DFT results

Task: estimate the r²SCAN result for CuSbF$_{7}$ [#74].
Answer: vib. free energy (50 K) 54 meV atom⁻¹, vib. free energy (100 K) 50 meV atom⁻¹, vib. free energy (200 K) 35 meV atom⁻¹, vib. free energy (298 K) 11 meV atom⁻¹, vib. free energy (600 K) -99 meV atom⁻¹ and vib. free energy (1000 K) -302 meV atom⁻¹

Q: What does r²SCAN give for NiGe [#194]?
A: The vib. free energy (50 K) is 33 meV atom⁻¹, the vib. free energy (100 K) is 29 meV atom⁻¹, the vib. free energy (200 K) is 12 meV atom⁻¹, the vib. free energy (298 K) is -16 meV atom⁻¹, the vib. free energy (600 K) is -145 meV atom⁻¹ and the vib. free energy (1000 K) is -375 meV atom⁻¹.

Task: estimate the r2SCAN+rVV10 result for romarchite (SnO).
Answer: vib. free energy (50 K) 46 meV atom⁻¹, vib. free energy (100 K) 43 meV atom⁻¹, vib. free energy (200 K) 28 meV atom⁻¹, vib. free energy (298 K) 4 meV atom⁻¹, vib. free energy (600 K) -110 meV atom⁻¹ and vib. free energy (1000 K) -319 meV atom⁻¹

Q: What does r2SCAN+U give for MgNiP2O7 [C2]?
A: The vib. free energy (50 K) is 93 meV atom⁻¹, the vib. free energy (100 K) is 92 meV atom⁻¹, the vib. free energy (200 K) is 85 meV atom⁻¹, the vib. free energy (298 K) is 72 meV atom⁻¹, the vib. free energy (600 K) is 1 meV atom⁻¹ and the vib. free energy (1000 K) is -144 meV atom⁻¹.